Computed values

Crystal & Space group & System & Theory & Remark & Result \\
\hline
(11-20)-oriented Ga4BP4Sb surface & R3m, rhombohedral & 7.6 Å film & DFT (r2SCAN) & - & ⟨dNN⟩ 2.261 Å; slab thickness between the outermost nuclei 7.054 Å; shortest interatomic distance 1.960 Å \\
AuAg2 & I4/mmm, tetragonal & copper-on-silver substitution (Cu_Ag), 1 in 18 & r²SCAN+SOC & - & density of electronic states g(E) within roughly 0.4 eV on either side of the Fermi level 0.265 states/eV per atom \\
(110)-oriented FeCoPt4Ni4 surface & P4mm, tetragonal & 3.8 Å film & DFT (r2SCAN) & - & ⟨dNN⟩ 2.469 Å; slab thickness between the outermost nuclei 2.536 Å; shortest interatomic distance 2.367 Å \\
LaPd4Sn2 & P42/mnm & (100) surface, 8.0 Å film & MACE-MPA-0 (machine-learned potential) & - & specific surface energy 0.9 J m⁻² \\
LiCuAg3Zn4 & Imm2 & - & DFT (PBEsol) & - & cell volume per atom 14 Å^3/atom \\
Mg14CoGe13O42 & R3, rhombohedral & - & DFT (LDA) & - & calculated widest band gap in the vicinity of the Fermi level 1.905 eV; calculated HOMO-LUMO gap 0.105 eV \\
Li2VF6 & P4_2/mnm, tetragonal & lead-on-lithium substitution (Pb_Li), 1 in 8 & WC & doubtful: it includes the strain energy of another functional's geometry & ΔE_sub 3.0 eV \\
MgBe3Ge4P8 & C2, monoclinic & - & hybrid DFT (HSE06) & - & avg. distance from Mg to its 4 NNs 2.428 Å; avg. distance from Be to its 4 NNs 2.197 Å \\
Y5TiN6 & C2/m, monoclinic & - & DFT (r2SCAN) & - & shortest interatomic distance 2.252 Å \\
(110)-oriented SrCa2Ga surface & P4/mmm, tetragonal & 5.3 Å film & PET-OMat-S (machine-learned potential) & - & specific surface energy 0.4 J m⁻² \\
Y6CuSe3S2 & C2/m & N substituting for S, 1 in 8 & DFT (PBEsol) & - & density of electronic states g(E) within roughly 0.4 eV on either side of the Fermi level 0.422 states/eV per atom \\
FeGa4Al & I4/mcm & - & DFT (PBEsol) & - & density of electronic states g(E) within roughly 0.4 eV on either side of the Fermi level 0.600 states/eV per atom; spin polarization ratio near the Fermi energy -14.47 %; max. atomic spin moment ms 0.442 μ_B \\
Ga6AlP2As5 & Cm & Si substituting for P (next to 1 Al and 3 Ga), 1 in 6 & DFT (r2SCAN) & - & lattice constant a 17.31 Å; b 3.970 Å; unit-cell parameter c 9.721 Å; ⟨dNN⟩ (dopant site, 4-fold coordination) 2.392 Å; volumetric strain based on volume per atom 0.469 % \\
Pt5SnSb & P4/mmm, tetragonal & neutral missing platinum atom (v_Pt) (12-fold site), 28-atom cell, from the pure elements & BEEF-vdW & doubtful: it includes the strain energy of another functional's geometry & ΔEf -0.1 eV \\
Mg3Zn3S4Se2 & P3m1, trigonal & phosphorus-on-sulfur substitution (P_S) (site 3 of 4), 25% P & WC & - & calculated widest band gap in the vicinity of the Fermi level 1.098 eV; calculated HOMO-LUMO gap 0.000 eV \\
Cd2STe & P3m1, trigonal & neutral native tellurium interstitial (Te_i), 36-atom cell & hybrid DFT (HSE06) & - & largest displacement of a host atom 1.531 Å \\